Computed values

## *CF3 → *CF2 + *F over Rh(111)
r²SCAN+rVV10//rev-vdW-DF2 results
remark: not checked against measurements; the slab's lower magnetic state isn't used
ΔE of reaction with adsorbates at infinite separation: -0.21 eV

## otherwise H-covered Si(110), reaction SiH2CH3* + H* → SiH2* + CH4(g) (elimination from an adsorbed fragment; the group's CH3 leaves with the other site's H) at two bonded surface atoms (Si-SiH2CH3 and Si-H), 1.25 nm² cell
HSE06-D3(BJ)//r²SCAN+rVV10 results
remark: not checked against measurements; other bonds change too; the path's product lies well above the lowest
reaction energy to the separated products: 2.36 eV
desorption energy E_des of the gaseous product: 0.14 eV

## the reaction HN(CH3)2* → N(CH3)2* + H* on Ir(111)
rev-vdW-DF2 results
remark: not checked against measurements
ΔE of reaction with adsorbates at infinite separation: 0.33 eV

## a-HfO2 (6.7 OH/nm²), reaction O-H* + HfCl4 → O-HfCl3* + HCl at a full inhibitor layer of butylphosphonic acid (bound by BuPO3H2 + OH* → PC4H10O3* + H2O; 3.3 per nm²), less one molecule per cell,, lateral cell area: 1.19 nm²
r²SCAN+rVV10 results
remark: not checked against measurements; one patch of a glass that a learned potential made
energy of the separated products relative to the separated reactants: -1.24 eV

## hydroxylated α-Al2O3(0001), with 15.3 bridging OH per nm², reaction O-H* + SiMe3(NMe2) → O-SiMe3* + HNMe2 (first ligand exchange), 1.37 nm² cell
HSE06-D3(BJ)//r²SCAN+rVV10 results
remark: not checked against measurements; the by-product is still bonded
energy of reaction from isolated reactants to adsorbed products, before any product desorbs: 1.15 eV

## *CH2CH → *C2H2 + *H over Ru(10-11)
RPBE//rev-vdW-DF2 results
remark: not checked against measurements
ΔE of reaction with adsorbates at infinite separation: -0.54 eV

## clean Si(001)-(2×1) capped with a single atomic layer of Ge, reaction Te (adatom) + Ge (top layer) → Te (top layer) + Ge (adatom) (an adatom's exchange into the top layer), 2.36 nm² slab cell
RPBE//r²SCAN+rVV10 results
remark: not checked against measurements
reaction energy, E(products) − E(reactants): -0.29 eV

## clean C54-TiSi2(001), reaction Hf(NMe2)4 → Hf(NMe2)3* + NMe2* (Hf(NMe2)4 = tetrakis(dimethylamido)hafnium), lateral cell area: 1.57 nm²
rev-vdW-DF2//r²SCAN+rVV10 results
remark: not checked against measurements; the slab has a lower form
energy change from isolated reactants to adsorbed products, surface annealed: -3.32 eV